First-principles data

amorphous HfO2 surface with a starting OH density of 6.7 nm⁻², of which 3.3 nm⁻² has been replaced by chlorine, reaction OH(surface) + HCl(g) → Cl(surface) + H2O(g), in-plane supercell area: 1.20 nm2
functional: r2SCAN+rVV10
remark: not checked against measurements; a rebuilt layer, which a real surface needn't reach; one patch of a glass that a learned potential made
integral reaction energy at this coverage, averaged from zero coverage: -0.41 eV
mean energy of reaction for raising the coverage from 1.7 per nm² to this value: -0.29 eV

gas-phase reaction Al(CH3)ClF → AlF + CH3Cl
functional: ωB97M(2)//PBE0-D3(BJ)
remark: the same calculation in ωB97M-V missed its lab check on main-group barriers; the program warned about an electronic state; a bond opens before this saddle, over an unknown barrier
single-step activation enthalpy at 298 K: 440.6 kJ/mol

Hf(OtBu)4 adsorbed on amorphous Al2O3 with 7.2 OH per nm², coverage 0.45 per nm², intact
functional: r2SCAN+rVV10
remark: not checked against measurements; partly dissociated, with a bond stretched by over 18%; one small patch, and a learned potential made the glass; the surface is metastable, as it has a lower form; a bond of the surface opens
E_slab+ads − E_slab − E_ads,free: -2.14 eV

low-density a-InGaZnO4 (ρ = 4.75 g/cm³), In atom (neighbours O at 2.11, 2.11, 2.12 and 2.13 Å; H at 1.89 Å; nearest metal Zn at 3.09 Å; 1.89 Å from the defect) at an O vacancy holding one H (charge 0; as H on metal; the missing O was bonded to 2 In and 1 Ga; nearest metals Ga at 1.7 Å, In at 1.9 Å, Ga at 3.3 Å, In at 3.4 Å and Zn at 3.7 Å)
functional: r2SCAN meta-GGA
remark: a learned potential made the glass; this form is never the stable one in HSE06
Ns↑ − Ns↓ in the atom's PAW sphere: 0.004 electrons
atomic p spin population (PAW sphere): 0.003 electrons
l = 2 spin population in the atom's PAW augmentation sphere: 0.001 electrons

S in place of one Al atom in the top plane of the Al-terminated RuAl(100) surface
functional: r2SCAN+rVV10 on rescaled rev-vdW-DF2 geometries
remark: the same calculation in rev-vdW-DF2 missed its lab check on pure metals
formation energy of substitutional S on the Al site relative to H2S(g) − H2(g) and Al(s): 0.10 eV
segregation energy E_seg with respect to the same type of site at a depth of 5.8 Å (negative if this site is favoured): -1.42 eV

gaseous SeCl(OH)
functional: PBE0-D3(BJ)
R(Se-Cl), central atom-ligand: 2.161 angstrom
R(Se-O), central atom-ligand: 1.773 angstrom
partial charge on the central Se from IAO population analysis: 0.54 e
atoms-in-molecules (AIM) charge of the central Se atom: 0.82 e

Si:Tl (Fd-3m, [Tl] = 7.7×10²⁰ cm⁻³, 1.56% of Si sites), periodic neutral impurities, r2SCAN lattice of the undoped host, spin-orbit coupling neglected
functional: HSE06 on r2SCAN geometries
remark: not checked against measurements
spectral weight retained by the unfolded band at EF: 65 %
site-projected band weight on Tl (Fermi surface): 12 %
contribution of the replaced host atom to the band at the Fermi surface before doping: 1.6 %

a-Si3N4 slab terminated by NH2 (4.3 nm⁻²) and NH (4.3 nm⁻²), reaction N-H* + MoO2Cl2 → N-MoO2Cl* + HCl at a full inhibitor layer of HCOOH (bound by HCOOH + NH2* → CHO2* + NH3; 4.3 per nm²), 1.16 nm² slab cell, gas phase at 10 Pa
functional: transition-state theory on rev-vdW-DF2//r2SCAN+rVV10
remark: not checked against measurements; an unconfirmed saddle; its edge-sharing tetrahedra may be unusually reactive; one patch of a glass that a learned potential made; the separated products may be too high; the slab has a lower form; with estimated vibrations
log10(net TOF / s⁻¹) at 250 °C, without competing reactions: -4.6
log10(net TOF / s⁻¹) at 400 °C, without competing reactions: -3.7
log10(net TOF / s⁻¹) at 550 °C, without competing reactions: -3.0

amorphous oxide with a metal composition of In:Ga:Zn = 3:1:2, O atom (bonded to 2 In and 2 Zn; 2.78 Å from the defect) at an O vacancy holding one H (charge -1; as H on metal; the missing O was bonded to 2 In and 2 Zn; nearest metals In at 1.3 Å, In at 1.7 Å, In at 2.8 Å, Zn at 3.8 Å and Ga at 3.8 Å)
functional: r2SCAN meta-GGA
remark: not checked against measurements; a learned potential made the glass; metals trap two of the electrons, and in HSE06 such forms are almost never as stable as charge +1; without the cell's charged background, about 0.2 eV higher per unit of positive charge; with the core hole its sign may differ
O 1s XPS binding energy shift (initial-state approximation) referenced to the mean of all O sites in the defect-free film: -0.09 eV
O 1s binding energy shift in the initial-state approximation, relative to the same atom without the defect: 0.04 eV

one additional N atom incorporated in an amorphous TiSi matrix, in one cell, at the highest saddle of the easiest endless path, with nearby atoms Ti 1.93, Si 1.95, Si 2.01, Ti 2.02, Ti 2.04 Å away, without zero-point energy
functional: RPBE on rescaled r2SCAN geometries
remark: not checked against measurements; a site's energy may be too low, if the glass itself settled; for H in metallic glasses such barriers are mostly above the measured ones; a learned potential made the glass
Ea,diff: 1.85 eV

the aqueous cleavage of the Si-O bond of SiF3-OPO(OH)2 (a cluster model of phosphosilicate glass) by F⁻, 3 further explicit waters, etchant at 1 mol/L, associative path
functional: ωB97M-V/SMD//B3LYP-D4
remark: this method missed its lab check
reactant complex (RC) electronic energy relative to infinitely separated reactants: -96.9 kJ/mol
relative electronic energy of the first intermediate (adduct, separated reactants = 0): -128.7 kJ/mol
Eel(TS2, H transfer) − Eel(separated reactants): -100.7 kJ/mol
relative electronic energy of the second intermediate (adduct, separated reactants set to zero): -137.5 kJ/mol
electronic energy of the third transition state relative to the separated reactants (Si-F forms and H transfer): -122.4 kJ/mol
relative electronic energy of intermediate 3 (adduct, separated reactants as zero): -156.4 kJ/mol

dissociative electron attachment to gas-phase C2F5Br yielding F⁻ and CF3CFBr, parent molecule: bromopentafluoroethane
functional: B2GP-PLYP-D3(BJ)//ωB97X-D3(BJ)
remark: not checked against measurements
thermochemical onset at 0 K: 1.47 eV

tetragonal ZrO2:C (P42/nmc, C at 3.12% of cations), no applied stress, one SQS realization with cell contents Zr31CO64
functional: r2SCAN+rVV10
remark: this method missed its lab check
energy relative to the polar orthorhombic Pca2_1 phase: 22.4 meV per formula unit

c-silicon, V_Si-mediated N_Si diffusion, path: the lowest for long-range travel, charge 0
functional: DD-r2SCAN
migration barrier: 3.17 eV

pristine W(110), C atom (in C2H6Al; bonded to 3 H and Al) of the adsorbed product of the step AlMe3 → AlMe2* + Me*, adsorbate coverage of 0.88 per nm²
functional: r2SCAN+rVV10
remark: the product may have lower forms
bond length d(C-H): 1.09 angstrom
bond length d(C-Al): 1.96 angstrom
vertical offset Δz from the highest non-H atom of the pre-adsorption surface: 3.9 angstrom

Mg_Si defect in a free-standing MoSi2N4 monolayer
functional: rev-vdW-DF2
remark: such values missed their lab check
ε(0/-) − Ev: 0.44 eV
Ec − ε(0/-): 1.33 eV
absolute (0/-1) transition level (vacuum level = 0): -5.14 eV

gas-phase GaBr2I fragmenting into GaBr2 and atomic iodine
functional: CCSD(T)//ωB97X-D3(BJ)
remark: not checked against measurements
bond dissociation energy at 0 K: 2.84 eV

SrCu2Sb2 (No. 129), cell and coordinates from the r²SCAN meta-GGA
functional: LAK
⟨vF⟩: 8.95 ×10⁵ m/s

NbCoSi (Pnma), r2SCAN structure, axes b < a < c
functional: r2SCAN meta-GGA
ballistic conductance per unit area across the (111) plane: 0.177 ×10¹⁵ S/m²

indium gallium oxide (amorphous, 3 In per 1 Ga), In atom (bonded to 5 O and 1 H; to 5 O without the defect; 2.07 Å from the defect) at interstitial H (charge -1; as H on metal; nearest metals In at 1.8 Å, In at 2.1 Å, In at 3.1 Å, In at 3.5 Å and In at 3.7 Å)
functional: r2SCAN meta-GGA
remark: such values missed their lab check, which had only other elements; a learned potential made the glass; usually not the lowest form at this charge
QCC C_Q for In-115: -138 MHz
quadrupolar asymmetry parameter ηQ: 0.74

tetragonal (P42/nmc) Hf0.5Zr0.5O2 with La on 12.5% of the cation sites and Nb on 12.5% of the cation sites, stress-free, one quasi-random Hf12Zr12La4Nb4O64 cell
functional: r2SCAN+rVV10
remark: the tetragonal cell is distorted, and is tetragonal only on average
mean Born effective charge on La atoms: 4.30 e
mean Born effective charge on Hf atoms: 5.36 e
mean Born effective charge on Zr atoms: 5.43 e
mean Born effective charge on Nb atoms: 5.97 e
mean Born effective charge on O atoms: -2.66 e

a Si dangling bond (backed by two Ge and one O) near the interface of HfO2/SiO2 on Si0.75Ge0.25(001) strained to Si, 0.4 Å into the Si0.75Ge0.25 from interface 4, the lower (001) face of Si0.75Ge0.25 against SiO2, total charge 0, reaction: Si• + HCl → Si-Cl + H
functional: HSE06 + transition-state theory with a kT/h prefactor
remark: one path at one site in one model; the released atom ends up bonded, not free; not checked against measurements
order of magnitude, log10(k/s⁻¹), of the forward rate with zero-point vibrational energy correction at 125 °C: 3.1
order of magnitude, log10(k/s⁻¹), of the forward rate with zero-point vibrational energy correction at 400 °C: 7.3

bare Mo(110) surface, reaction HCOOH → O2CH* + H* (by O-H scission), 1.12 nm² periodic slab model
functional: optB88-vdW//r2SCAN+rVV10
remark: not checked against measurements
annealed-surface reaction energy, separated reactants to adsorbed products: -2.84 eV

amorphous In-Zn oxide (In:Zn = 1:2), O atom (bonded to 1 In and 3 Zn; 2.73 Å from the defect) at interstitial H (charge +1; as a hydroxyl; nearest metals Zn at 2.3 Å, Zn at 2.4 Å, In at 2.4 Å, Zn at 2.4 Å and In at 2.8 Å)
functional: r2SCAN meta-GGA
remark: such values missed their lab check; a learned potential made the glass
oxygen-17 quadrupolar coupling C_Q: 2.23 MHz
quadrupolar asymmetry parameter ηQ: 0.86

the reaction Rh(CH2CHCH2)(CO)2* + H* → Rh(CO)2* + CH3CHCH2* on Al/Rh-terminated RhAl(110)
functional: RPBE//rev-vdW-DF2
remark: the saddle is only one stage's, and another may be higher; DFT didn't follow the whole path
activation energy Ea (reference: reactants adsorbed separately): 0.97 eV

gas-phase reaction AlBr3 + H2S → AlBr2(SH) + HBr
functional: PBE0-D3(BJ)
remark: not checked against measurements
ΔH_298K for the reaction: 38.1 kJ/mol
ΔS(298 K, 1 bar) for the reaction: 7 J/(mol K)

pristine Co(0001), ordered monolayer of the alcohol C4H10O (R-OH → RO* + ½ H2, R = butyl)
functional: r2SCAN+rVV10 on rev-vdW-DF2 geometries
remark: this kind of calculation missed its lab check
packing density with the lowest energy per molecule among 3.81, 4.76 and 5.44: 3.81 molecules/nm²

gas-phase ion-pair formation e⁻ + Se(NH2)(OiPr) → Se(NH2)⁻ + OiPr⁺ (rearranged) + e⁻
functional: PBE0-D3(BJ)//ωB97X-D3(BJ)
remark: not checked against measurements
thermochemical onset at 0 K: 6.56 eV

gas-phase dissociation InBr3(SMe2)⁻ → InBr2(SMe2)⁻ + Br
functional: ωB97M-V//ωB97X-D3(BJ)
remark: not checked against measurements
ΔE of dissociation at 0 K: 2.13 eV

the reaction C2H6* → 2 CH3* on N/Ti-terminated TiN(100)
functional: r2SCAN+rVV10//rev-vdW-DF2
remark: the same calculation in rev-vdW-DF2 missed its lab check
transition-state energy relative to the adsorbed reactant: 2.92 eV
apparent activation energy relative to the gas-phase reactant: 2.60 eV

amorphous Ga2O3, O atom (bonded to 3 Ga at 1.81 to 2.02 Å), defect-free, quenched sample 1
functional: LAK on r2SCAN geometries
remark: such values missed their lab check; a learned potential made the glass
oxygen-17 quadrupolar coupling C_Q: 4.97 MHz

amorphous oxide with a metal composition of In:Ga:Zn = 1:4:1, Zn atom (neighbours O at 1.89, 1.94, 2.07 and 2.14 Å; nearest metal Ga at 2.76 Å; 2.69 Å from the defect) at an O vacancy holding two H (charge +1; as two H on metals; the missing O was bonded to 3 Ga and 1 Zn; nearest metals Ga at 1.8 Å, Ga at 2.0 Å, Ga at 2.4 Å, Zn at 2.5 Å and Ga at 3.5 Å)
functional: HSE06 on r2SCAN geometries
remark: a learned potential made the glass; the structure isn't a minimum in HSE06; this form is never the stable one in HSE06
Ns↑ − Ns↓ in the atom's PAW sphere: -0.001 electrons
atomic p spin population (PAW sphere): -0.002 electrons
l = 2 spin population in the atom's PAW augmentation sphere: 0.000 electrons